{"compound": "Ru(TMM)(CO)3/O3 thermal ALD of Ru on Ru(10-11) with an added H2 step after each O3 pulse", "system": "doses: 10 Pa for 2 s then 100 Pa for 10 s then 100 Pa for 10 s, with 5 s purges, tmm: trimethylenemethane", "method": "a mean-field microkinetic model on r2SCAN+rVV10//rev-vdW-DF2 (worse than guessing on published processes)", "remark": "this model missed its lab check; the model has no sink for the precursor's carbon, so any that stays limits growth; saturation is unsure, as dense layers rebuild the surface; self-limited growth", "net Ru deposition per ALD cycle at 100 °C [atoms/nm²]": 1.8, "net Ru deposition per ALD cycle at 200 °C [atoms/nm²]": 3.5, "net Ru deposition per ALD cycle at 300 °C [atoms/nm²]": 3.9, "net Ru deposition per ALD cycle at 400 °C [atoms/nm²]": 4.1}